AuSnBi (space group No. 216)
functional: r2SCAN
remark: doubtful: it includes the strain energy of another functional's geometry
formation energy from the elements: 0.02 eV/atom

LaFeSi (space group No. 129)
functional: LDA
DOS near EF (about ±0.2 eV): 0.907 states/eV per atom

ZnNi3S4 (space group No. 215)
functional: PET-OMat-S (machine-learned potential)
volume: 16.6 Å³/atom

V2CoNiSi2 (space group No. 115), +1% biaxial strain parallel to (001)
functional: MACE-MPA-0 (machine-learned potential)
volume: 13.8 Å³/atom

C8H8O2Te2 (space group No. 2), at 1.5 GPa
functional: r2SCAN+D3(BJ)-ATM+SOC
DOS near EF (about ±0.4 eV): 0.086 states/eV per atom

KAc2OsSe6 (space group No. 225)
functional: BEEF-vdW
remark: doubtful
formation energy from the elements: -0.74 eV/atom

NaAg2AlF6 (space group Fm-3m), at 6 GPa
functional: PET-OMat-S (machine-learned potential)
volume: 12.1 Å³/atom

EuFCl (space group No. 129), [001] axis strained uniaxially by -1%
functional: PBEsol
a-axis length: 4.024 angstrom
unit-cell edge length c: 6.834 angstrom
ρ: 6.194 g/cm^3
mean nearest-neighbour (NN) spacing: 2.636 angstrom
shortest bond length from Cl to its first coordination sphere: 2.968 angstrom
longest center-to-vertex distance in the Cl coordination polyhedron: 3.459 angstrom
experimental value: unstrained EuFCl (PbFCl type, P4/nmm): a = 4.118 Å

Ti2I5Br (space group No. 38), +1% biaxial strain parallel to (001)
functional: HSE06+D3
longest center-to-vertex distance in the Br coordination polyhedron: 2.516 angstrom
strain component in the direction normal to (001): -0.510 %

silver gallium sulfide (space group No. 160)
functional: HSE06
ρ: 5.243 g/cm^3
mean nearest-neighbour (NN) spacing: 2.442 angstrom
a-axis length: 3.579 angstrom
unit-cell edge length c: 20.70 angstrom
avg. NN distance at the Ga site (6 neighbors): 2.463 angstrom
experimental value: AgGaS2 (chalcopyrite, I-42d): density 4.72 g/cm³ (X-ray)

CuAgTlAlS4 (space group No. 82)
functional: HSEsol
calculated band-gap energy: 1.22 eV

TaMo2S5Te (space group No. 156)
functional: HSE06+D3(BJ)
calculated band-gap energy: 0.00 eV

InScGe2O7 (space group C2)
functional: HSE06
calculated band-gap energy: 4.75 eV

TiPdGe (space group Pnma), -1.5% biaxial strain in the (100) plane, other dimensions held
functional: PBEsol
calculated band-gap energy: 0.00 eV

Mn4Rh4CoIr3Si4 (space group No. 215)
functional: HSE06
calculated band-gap energy: 0.00 eV

In3S4 (space group No. 215)
functional: HSE06
remark: without LO-TO splitting
top zone-centre optical mode: 272 cm⁻¹

Sn3Pb5O8 (space group I4mm)
functional: PBEsol+D3(BJ)
hole effective mass mh* harmonically averaged over directions: 2.385 mₑ

Hf2Ni2SiGe3 (space group No. 38)
functional: r2SCAN
volume: 15.3 Å³/atom

BaSc4O7 (space group Pmmn)
functional: SevenNet-l3i5 (machine-learned potential)
modulus of rigidity (Hill average): 25.70 GPa
VRH Young's modulus: 70.04 GPa
polycrystalline Poisson's ratio ν (Hill average): 0.362
aggregate compressional wave velocity VP: 5.612 km s⁻¹
aggregate shear-wave velocity VS: 2.607 km s⁻¹
θD from the mean sound velocity: 349.1 K

Ti2Zn3Rh3 (space group R-3m)
functional: LDA
DOS near EF (about ±0.2 eV): 1.011 states/eV per atom

Ca3In2Ge4 (space group No. 12)
functional: SevenNet-0 (machine-learned potential)
volume: 24.9 Å³/atom

ZnPd2In (space group No. 123)
functional: LDA
DOS near EF (about ±0.2 eV): 0.407 states/eV per atom
average vF: 7.028 10⁵ m/s
structural energy difference relative to the Fm-3m form: -7.49 meV atom⁻¹

In3GaPAs3 (space group No. 156), -1.5% biaxial strain parallel to (0001)
functional: MACE-MPA-0+D3(BJ) (machine-learned potential)
energy relative to the unstrained structure: 4.836 meV atom⁻¹
mean biaxial stress (tension positive): -1.987 GPa

Zr2PdLi3Al2 (space group No. 156)
functional: MACE-MPA-0 (machine-learned potential)
C44: 19.00 GPa
polycrystalline Poisson's ratio ν (Hill average): 0.275
aggregate compressional wave velocity VP: 4.243 km s⁻¹
aggregate shear-wave velocity VS: 2.363 km s⁻¹
θD from the mean sound velocity: 303.0 K

CaK2I4 (space group C2/m), on the lattice of CaTl2I4
functional: GW (G0W0 from r2SCAN)
calculated minimum direct energy gap: 6.252 eV

zinc cyanamide (space group No. 166)
functional: PBEsol
optical transition energy (median): 6.424 eV

SrPbHgO2Cl2 (space group No. 8)
functional: r2SCAN
calculated minimum direct energy gap: 3.373 eV

platinum (space group No. 166), -1% biaxial strain parallel to (0001)
functional: HSE06
calculated band-gap energy: 0.00 eV
experimental value: unstrained Pt (phase not stated): band gap 0 eV (a metal, no gap)

Bi2RuTiO6 (space group No. 166), at 1.5 GPa
functional: r2SCAN
relative change in volume ΔV/V0: -1.252 %

chromium monocarbide (space group No. 225), under biaxial strain of -3% in the (001) plane, other dimensions fixed
functional: WC
magnetic moment per atom: 0.00 μB/atom

Co3Pd5 (space group No. 123), +1.5% biaxial strain parallel to (001)
functional: LDA
magnetic moment per atom: 0.91 μB/atom

Hf3ZrS5Te3 (space group No. 156), +1.6% biaxial strain parallel to (0001)
functional: rev-vdW-DF2
DOS near EF (about ±0.4 eV): 0.281 states/eV per atom
energy relative to the unstrained structure: 4.666 meV atom⁻¹
mean biaxial stress (tension positive): 1.966 GPa